Formula; Space group; Case; Method; Remark; Result; lab value
Sn2S3Te; P3m1; Se substituting for S (site 3 of 6), 1 in 18; vdW-DF2; -; density of states within about 0.4 eV of the Fermi level 0.248 states/eV per atom; -
FeSi; Pm-3m; point defect Ti_Si, 1 out of 16; optB88-vdW; doubtful: the average over energy may be far from the value at the Fermi level itself, and can even change the other way; density of states within about 0.4 eV of the Fermi level 0.510 states/eV per atom; -
LaTiPO; P4/nmm; -; AM05; -; density of states within about 0.4 eV of the Fermi level 0.517 states/eV per atom; -
Ti5TaN6; C2/m; neutral point defect Vac_Ti (site 2 of 3), calculated in a cell of 36 atoms; r2SCAN+SOC; -; density of states within about 0.4 eV of the Fermi level 0.381 states/eV per atom; -
La2AuAl7; P4mm; Pb substituting for Al (site 2 of 5), 1 in 28; r2SCAN+SOC; -; density of states within about 0.4 eV of the Fermi level 0.377 states/eV per atom; -
MnNi6Ga; P4/mmm; -; PBEsol; -; "density of states within about 0.4 eV of the Fermi level 1.056 states/eV per atom; spin polarisation near the Fermi level 3.65 %; largest spin moment on one atom 3.007 μB"; -
Y3PdZn3Si2; P31m; -; mBEEF; -; density of states within about 0.4 eV of the Fermi level 0.386 states/eV per atom; -
Pd2AuSe3; P-3m1; -; r2SCAN+SOC; -; density of states within about 0.4 eV of the Fermi level 0.336 states/eV per atom; -
YbMgSi; Pnma; -; r2SCAN; doubtful; density of states within about 0.4 eV of the Fermi level 4.907 states/eV per atom; -
NiBi2; Pa-3; -; r2SCAN; -; density of states within about 0.4 eV of the Fermi level 0.469 states/eV per atom; -
Sc2Ti2N3; P-1; point defect C_N (next to 4 Sc and 2 Ti), 1 out of 15; r2SCAN; -; density of states within about 0.4 eV of the Fermi level 0.399 states/eV per atom; -
YCoGe; P4/nmm; -; PBEsol; -; density of states within about 0.4 eV of the Fermi level 0.906 states/eV per atom; -
Sc7P3; P63mc; -; vdW-DF2; -; density of states within about 0.4 eV of the Fermi level 1.034 states/eV per atom; -
MoB; C2/c; point defect Au_Mo, 1 out of 14; PBEsol; -; density of states within about 0.4 eV of the Fermi level 0.429 states/eV per atom; -
Hf2TiCrN4; I-4m2; -; N12; -; "density of states within about 0.4 eV of the Fermi level 0.490 states/eV per atom; spin polarisation near the Fermi level 15.06 %; largest spin moment on one atom 2.390 μB"; -
MgPtPd2; P4/mmm; -; r2SCAN+rVV10+SOC; -; density of states within about 0.4 eV of the Fermi level 0.783 states/eV per atom; -
Ba3Hg10In; C2/m; Sn substituting for Hg (10-fold site), 1 in 20; HSE06; -; density of states within about 0.4 eV of the Fermi level 0.404 states/eV per atom; -
Ni10Ag2ZnSb3; Pmm2; far pair; HSE06; -; density of states within about 0.4 eV of the Fermi level 0.425 states/eV per atom; -
NpSn3; P4/mmm; -; r2SCAN; -; "density of states within about 0.4 eV of the Fermi level 0.643 states/eV per atom; largest spin moment on one atom 3.831 μB"; NpSn3 (AuCu3 type, Pm-3m): ordered moment 0.29 μB (for Np, from Mössbauer effect, not neutrons)
ScHf2Al9; P4/mmm; -; HISS; -; density of states within about 0.4 eV of the Fermi level 0.298 states/eV per atom; -
Ba8Sb5Te; I-4; neutral Sb vacancy (site 2 of 2), 28-atom cell; r2SCAN; doubtful: the average over energy may be far from the value at the Fermi level itself, and can even change the other way; density of states within about 0.4 eV of the Fermi level 0.104 states/eV per atom; -
Sc2HfIn; P4/mmm; Zr substituting for Sc, 1 in 16; PBEsol; -; density of states within about 0.4 eV of the Fermi level 0.986 states/eV per atom; -
YNi3Si3; I4/mmm; -; PBEsol; -; density of states within about 0.4 eV of the Fermi level 0.375 states/eV per atom; -
Y6RhZn5; C2/m; -; BEEF-vdW; -; density of states within about 0.4 eV of the Fermi level 0.719 states/eV per atom; -